Calculated properties

Task: estimate the PBEsol on r2SCAN+rVV10 geometries result for rutile TiO2 with 4 interstitial H and 1 Ti vacancy in 8 formula units (lowest arrangement found, stress-free, space group P1, the ideal rutile cell's axes a ≤ b) (remark: not checked against measurements).
Answer: ⟨Z*aa⟩ of H 0.75 e, average H Born charge Z* parallel to b 0.79 e and mean cc component of the Born effective charge tensor of H 0.65 e